Computed values

r2SCAN+rVV10 gives an m-ZrO₂ (001) slab in vacuum (P21/c, 6 cation layers) (with 1 H2O taken up on each face per 27 Å² cell) (remark: not checked against measurements) an energy relative to the bulk monoclinic (P21/c) phase and free H2O at 0 K of 153.0 meV per cation.
B3LYP-D4/C-PCM predicts that TS2 for Si–N bond cleavage in Si(NH₂)₂(OH)–N(SiH₃)₂ (silicon nitride cluster model) by OH⁻ in water (3 further explicit waters, etchant at 1 mol/L, associative path; at this point: Si-N breaks) has a Si-N distance (bond to the leaving group) of 2.452 Å and a magnitude of the imaginary frequency of 167 cm-1.
r2SCAN ΔSCF gives a Ga atom (with a share of the trapped electrons; neighbours O at 1.91, 1.94 and 2.02 Å; nearest metal Zn at 2.48 Å; 1.62 Å from the defect) at an O vacancy (charge 0; the missing O was bonded to 1 Ga and 2 Zn; nearest metals Ga at 1.6 Å, Zn at 1.6 Å, Zn at 2.8 Å, Zn at 3.0 Å and Zn at 3.3 Å) in amorphous In-Ga-Zn oxide (In:Ga:Zn = 2:1:1) (remark: not checked against measurements; a learned potential made the glass) a core-level Ga 2p binding-energy shift (relative to its element's mean in the defect-free film) of -0.30 eV.
r2SCAN with a full core hole gives an O atom (neighbours Ga at 1.85 Å (which has 4 O), In at 2.15 Å (6 O), In at 2.18 Å (6 O); 3.21 Å from the defect) at an O vacancy (charge 0; the missing O was bonded to 2 In and 1 Ga; nearest metals Ga at 1.6 Å, In at 1.9 Å, In at 2.6 Å, In at 3.5 Å and In at 3.7 Å) in amorphous multicomponent oxide with In, Ga and Zn cations in a mole ratio of 3:1:1 (1 eV broadening, energy scale calibrated to ZnO's measured peak) (remark: not checked against measurements; a learned potential made the glass; it may ionize in a larger cell) a peak cross-section of the O K-edge absorption (1st of 3 peaks) of 1.31 Mb, a peak cross-section of the O K-edge absorption (2nd of 3 peaks) of 0.68 Mb and a peak cross-section of the O K-edge absorption (3rd of 3 peaks) of 0.64 Mb.